Formula & Symmetry & System & Theory & Remark & Result \\
\hline
tungsten chromium boride W3CrB8 & P3m1 & - & r2SCAN & doubtful: it includes the strain energy of another functional's geometry & E_f -0.32 eV per atom \\
MgB2H8 & P42nm & -0.5% biaxial strain in the (100) plane & optB86b-vdW & - & direction-averaged hole mass m_h (harmonic mean) 2.019 mₑ \\
Ti5Al2C3 & R-3m & - & revTPSS & - & average DOS within approximately ±0.2 eV of the Fermi level 0.338 states/eV per atom \\
ZnSiO3 & R32 & - & MACE-MPA-0 (machine-learned potential) & - & lowest ω_opt(Γ) (< 0 if imaginary) 72.81 1/cm \\